DFT results

With r2SCAN+rVV10, we obtain for Pna21 BiInO3(100) on P4/nmm CaHBr(001), fit 2 a W_sep of 0.257 J/m^2, a d_min (film–substrate) of 3.03 Å and an interface dipole potential of 0.0772 eV.
Calculations on Aea2 Si2CN4(100) on F-43m CdS(110) with r2SCAN+rVV10 with HSE06 band edges yield a valence band offset Ev(film) − Ev(substrate) of -0.467 eV and a conduction band offset Ec(film) − Ec(substrate) of 3.19 eV.